* zinc-blende aluminium arsenide (space group F4̄3m), complex formed by a C substitutional on As and a vacant As site (CAs–VAs), charge +2, Cs symmetry, local vibrational mode: the 7th highest of 8, in a phonon gap: r2SCAN (remark: the structure may be metastable in r2SCAN) share of the mode's kinetic energy (on an Al 2.03 Å from the defect's C, the higher in share of 2 such) 0.23, share of the mode's kinetic energy (on an Al 2.03 Å from the defect's C, the lower in share of 2 such) 0.20, share of the mode's kinetic energy (on the defect's C) 0.10, share of the mode's kinetic energy (on an Al 2.04 Å from the defect's C) 0.07, share of the mode's kinetic energy (on a nearby As, the highest in share of 3 such) 0.07, share of the mode's kinetic energy (on a nearby As, the 2nd highest in share of 3 such) 0.06
* bromellite (beryllia), complex formed by a Li substitutional on Be and H at an interstitial site (Li_Be–Hᵢ), charge 0, Cs symmetry, local vibrational mode: the only one, mainly a stretch of O-H: r2SCAN share of the mode's kinetic energy (on the defect's H) 0.95, share of the mode's kinetic energy (on an O 0.96 Å from the defect's H) 0.05, angle of the motion from the c axis (for the defect's H) 10 degrees
* cubic boron monoarsenide (space group F4̄3m), C substitutional on As (CAs), charge -1, Td symmetry, local vibrational mode: the 3rd highest of 4, mostly of atoms other than the defect's C, degenerate, in a phonon gap: r2SCAN share of the mode's kinetic energy (on a B 1.73 Å from the defect's C, the highest in share of 4 such) 0.32, share of the mode's kinetic energy (on a B 1.73 Å from the defect's C, the 2nd highest in share of 4 such) 0.27, share of the mode's kinetic energy (on a B 1.73 Å from the defect's C, the 3rd highest in share of 4 such) 0.25, share of the mode's kinetic energy (on a B 1.73 Å from the defect's C, the 4th highest in share of 4 such) 0.02
* o-hafnium dioxide (space group Pca2₁), complex formed by a vacant O site and H at an interstitial site (Va_O–Hᵢ), charge -1, at a 4-fold site of O, C1 symmetry, local vibrational mode: the highest of 3: r2SCAN share of the mode's kinetic energy (on the defect's H) 0.99
* hexagonal La2O3 (space group P-3m1), Al on La's site next to Al on La's site, charge 0, Ci but nearly C2h symmetry, local vibrational mode: the 2nd highest of 7: r2SCAN share of the mode's kinetic energy (on an O 1.77 Å from the defect's Al, the higher in share of 2 such) 0.29, share of the mode's kinetic energy (on an O 1.77 Å from the defect's Al, the lower in share of 2 such) 0.26, share of the mode's kinetic energy (on one of the defect's two Al) 0.22, share of the mode's kinetic energy (on the other of the defect's two Al) 0.19, angle of the motion from the c axis (for one of the defect's two Al) 81 degrees
* wurtzite gallium(III) nitride (space group P6₃mc), complex formed by a B substitutional on Ga and a Mn substitutional on Ga (BGa–MnGa), charge +2, Cs symmetry, local vibrational mode: the 6th highest of 8 found about its light atoms, in a phonon gap: r2SCAN share of the mode's kinetic energy (on the defect's B) 0.26, share of the mode's kinetic energy (on an N 1.53 Å from the defect's B, the highest in share of 3 such) 0.22, share of the mode's kinetic energy (on an N 1.53 Å from the defect's B, the 2nd highest in share of 3 such) 0.16, share of the mode's kinetic energy (on an N 1.53 Å from the defect's B, the 3rd highest in share of 3 such) 0.15, angle of the motion from the c axis (for the defect's B) 33 degrees
* zinc-blende InP (space group F-43m), Mg on In's site next to P on In's site, charge +1, Cs symmetry, local vibrational mode: the 8th highest of 12 found about its light atoms, in a phonon gap: r2SCAN (remark: further local modes may be missing) share of the mode's kinetic energy (on a P 2.27 Å from the defect's P, the 3rd highest in share of 3 such) 0.04, angle of the motion from a ⟨110⟩ direction (for the defect's Mg) 16 degrees
* germanium-I, complex formed by a substitutional B dopant and a substitutional Sb dopant (BGe–SbGe), at the measured lattice, charge 0, C3v symmetry, local vibrational mode: the highest of 2, 2-fold degenerate: r2SCAN share of the mode's kinetic energy (on the defect's B) 0.93, share of the mode's kinetic energy (on a Ge 2.15 Å from the defect's B, the highest in share of 3 such) 0.02, share of the mode's kinetic energy (on a Ge 2.15 Å from the defect's B, the 2nd highest in share of 3 such) 0.02, share of the mode's kinetic energy (on a Ge 2.15 Å from the defect's B, the 3rd highest in share of 3 such) 0.02
* cubic yttrium(III) oxide (space group Ia3̄), complex formed by a F substitutional on O and a Si substitutional on Y (FO–SiY), charge -1, C1 symmetry, local vibrational mode: the highest of 2, mainly a stretch of O-Si: r2SCAN share of the mode's kinetic energy (on an O 1.71 Å from the defect's Si) 0.63, share of the mode's kinetic energy (on the defect's Si) 0.29, angle of the motion from a ⟨100⟩ direction (for the defect's Si) 26 degrees
* β-Ga2O3 (space group C2/m), C on O's site next to Li on Ga's site, charge +2, at a 6-fold site of Ga, 3-fold site of O and a 4-fold site of O, C1 symmetry, local vibrational mode: the 3rd highest of 3: r2SCAN (remark: the structure may be metastable in r2SCAN; may lie within the host's longitudinal optical band) share of the mode's kinetic energy (on an O 1.28 Å from the defect's C) 0.46, share of the mode's kinetic energy (on an O 1.30 Å from the defect's C) 0.28, share of the mode's kinetic energy (on the defect's C) 0.15
* wurtzite zinc(II) oxide (space group P6₃mc), complex formed by a S substitutional on O and a vacant Zn site (SO–VZn), charge -2, Cs symmetry, local vibrational mode: the highest of 4 found about its light atoms, in a phonon gap: r2SCAN share of the mode's kinetic energy (on the defect's S) 0.67, share of the mode's kinetic energy (on a Zn 2.24 Å from the defect's S) 0.12, share of the mode's kinetic energy (on a Zn 2.23 Å from the defect's S) 0.10, angle of the motion from the c axis (for the defect's S) 89 degrees
* 4H-carborundum, complex formed by a Cl substitutional on C and a P substitutional on Si (ClC–PSi), 4H polytype, charge +1, Cs symmetry, local vibrational mode: the highest of 3, mostly of atoms other than the defect's P, in a phonon gap: r2SCAN share of the mode's kinetic energy (on a C 1.81 Å from the defect's P, the higher in share of 2 such) 0.59, share of the mode's kinetic energy (on a Si 2.47 Å from the defect's P) 0.12, share of the mode's kinetic energy (on a C 1.81 Å from the defect's P, the lower in share of 2 such) 0.04, share of the mode's kinetic energy (on the defect's P) 0.04
* boron nitride (space group F4̄3m), B self-interstitial (Bᵢ), charge 0, C2v symmetry, local vibrational mode: the highest of 3, mainly a stretch of N-B: r2SCAN share of the mode's kinetic energy (on the defect's B) 0.54, share of the mode's kinetic energy (on an N 1.27 Å from the defect's B) 0.45, angle of the motion from a ⟨100⟩ direction (for the defect's B) 0 degrees
* wurtzite AlN (space group P63mc), Si on Al's site next to a vacancy of N, charge -1, Cs symmetry, local vibrational mode: the 2nd highest of 2, in a phonon gap: r2SCAN share of the mode's kinetic energy (on an N 1.86 Å from the defect's Si, the higher in share of 2 such) 0.26, share of the mode's kinetic energy (on an N 1.86 Å from the defect's Si, the lower in share of 2 such) 0.16, share of the mode's kinetic energy (on the defect's Si) 0.10, share of the mode's kinetic energy (on a nearby N, the higher in share of 2 such) 0.08, share of the mode's kinetic energy (on a nearby N, the lower in share of 2 such) 0.07
* zinc-blende Si₀.₅Ge₀.₅ (space group F4̄3m), complex formed by a B substitutional on Ge and a vacant Si site (BGe–VSi), an ordered alloy, charge -1, C3v symmetry, local vibrational mode: the 3rd highest of 3, 2-fold degenerate, in a phonon gap: r2SCAN (remark: the ground state's spin is unsure; another spin is lower in r2SCAN) share of the mode's kinetic energy (on a nearby Ge, the 3rd highest in share of 6 such) 0.04, share of the mode's kinetic energy (on a nearby Ge, the 4th highest in share of 6 such) 0.03, share of the mode's kinetic energy (on a nearby Ge, the 5th highest in share of 6 such) 0.03, share of the mode's kinetic energy (on a nearby Ge, the 6th highest in share of 6 such) 0.03